Computed values

F-43m CdSe(110) on I4/mmm Bi2O2Te(103) was studied in r²SCAN+rVV10, where its ideal work of separation (W_sep) equals 0.636 J/m2, its shortest distance across the interface equals 2.26 Å and its interface dipole equals 0.689 eV.
a Fm-3m sodium bromide (110)/P63/m Ba4Ta2O9(10-10) junction was studied in r²SCAN+rVV10, where its ideal work of separation (W_sep) equals 0.688 J/m2, its shortest distance across the interface equals 2.29 Å and its interface dipole equals 1.70 eV.
Within r²SCAN with HSE06 band edges, a beryllium/germanium(001) stack is found to have a ΦBn of 0.684 eV and a ΦBp of -0.0310 eV.
Within DFT-r2SCAN, Mn2FeB2 (space group Pmmn, no. 59) is found to have a minimum coincidence cell area A_min on MgO(001) for misfit up to 2% of 9 Å² and a lattice mismatch strain with the MgO(001) substrate at the best simple match of 1.3 %.
Within r²SCAN+rVV10, a F-43m aluminum antimonide (110)/P-3m1 MgAl2C2(10-11) junction, lattice match 3 is found to have an ideal work of separation (W_sep) of 0.712 J/m2, a shortest distance across the interface of 2.03 Å and an interface dipole of 0.972 eV.
P6/mmm TaB2(0001) on P63/m Ca5P3O12F(0001) was studied in r²SCAN+rVV10 (remark: this method failed a lab check: work of separation), where its ideal work of separation (W_sep) equals 0.683 J/m2.
Ta5WC3 (space group P3m1) (partner: Cu(111)) was studied in DFT-r2SCAN, where its r2SCAN work of adhesion to Cu(111) equals 3.87 J/m2.
a Fm-3m titanium nitride (100)/C2/m Ni3Sn4(001) junction was studied in r²SCAN+rVV10, where its ideal work of separation (W_sep) equals 1.47 J/m2, its shortest distance across the interface equals 1.96 Å and its ΔΦ (TiN relative to Ni3Sn4) equals -1.60 eV.
a Pm-3n tungsten(100)/P-31m calcium metaantimonate (10-12) junction was studied in r²SCAN+rVV10, where its shortest distance across the interface equals 1.93 Å and its interface dipole equals 0.622 eV.
a SiH/hafnium nitride chloride van der Waals heterostructure was studied in r²SCAN+rVV10, where its interlayer binding energy per unit area equals 8.34 meV/Å², its interlayer distance equals 2.66 Å and its interface dipole equals 0.0372 eV.
a P6/mmm ThIr5(0001)/Fm-3m lithium antimonide (111) junction was studied in r²SCAN+rVV10, where its shortest distance across the interface equals 2.45 Å and its interface dipole equals 2.59 eV.
the titanium nitride (001)/orthorhombic perovskite-structured sodium tantalate (001) interface was studied in r²SCAN+rVV10 (remark: this method failed a lab check: a work of adhesion's change between two substrates), where its separation work equals 1.37 J/m2, its min(W_sep, 2γ_metal) equals 1.37 J/m2 and its contact angle θ equals 103 °.
P63mc CdSe(10-10) on P-421m BaS3(100) was studied in r²SCAN+rVV10, where its ideal work of separation (W_sep) equals 0.937 J/m2, its shortest distance across the interface equals 2.56 Å and its interface dipole equals 0.390 eV.
Within r²SCAN+rVV10, Fm-3m Co(100) on P42/mnm SnO2(100) (remark: this method failed a lab check: work of separation) is found to have an ideal work of separation (W_sep) of 2.05 J/m2.
a Fm-3m lithium iodide (110)/P-62m SrP(10-10) junction was studied in r²SCAN+rVV10, where its ideal work of separation (W_sep) equals 0.691 J/m2, its shortest distance across the interface equals 2.41 Å and its interface dipole equals 0.425 eV.
I-42d SiO2(001) on Fm-3m YN(100) was studied in r²SCAN+rVV10, where its ideal work of separation (W_sep) equals 2.95 J/m2, its shortest distance across the interface equals 1.76 Å and its interface dipole equals 4.01 eV.
Within r²SCAN+rVV10, P63/mmc Ti2AlC(0001) on P-3m1 La2O2S(0001) is found to have a shortest distance across the interface of 2.02 Å and an interface dipole of 2.82 eV.
a Fm-3m lithium fluoride (100)/Fm-3m argon(100) junction was studied in r²SCAN+rVV10, where its ideal work of separation (W_sep) equals 0.0804 J/m2, its shortest distance across the interface equals 3.63 Å and its interface dipole equals -0.0778 eV.
Within r²SCAN+rVV10, Ti3CN (space group R3m, no. 160) is found to have a mass per unit volume of 4.90 g cm⁻³, a formation energy ΔEcp relative to the most competing phases of 55 meV per atom, a cohesive energy per atom of 6.76 eV/atom and a DOS(EF) of 0.45 per eV per atom.
the hafnium nitride (100)/1L germanium selenide junction was studied in r²SCAN+rVV10 with HSE06 band edges (remark: the sheet didn't stay whole; this method failed a lab check: a barrier's change between two contacts, against spectra), where its ΦBn equals 0.414 eV and its ΦBp equals 1.46 eV.
Hf3Ti3BeGe2 (space group P-62m, no. 189) was studied in DFT-r2SCAN, where its cell volume per atom equals 17.2 Å³/atom.
a Cmcm SrSn(111)/Fm-3m sodium fluoride (100) junction was studied in r²SCAN+rVV10 (remark: this method failed a lab check: work of separation), where its ideal work of separation (W_sep) equals 0.359 J/m2.
Within DFT-r2SCAN, W6RuC7 (space group P63/mmc, no. 194) is found to have a net magnetization of 0.01 μB per atom.
a P42/mnm magnesium fluoride (110)/Cmce potassium peroxide (110) junction, lattice match 3 was studied in r²SCAN+rVV10 with HSE06 band edges, where its valence band offset of MgF2 with respect to KO equals -5.03 eV and its conduction band offset of MgF2 with respect to KO equals 0.361 eV.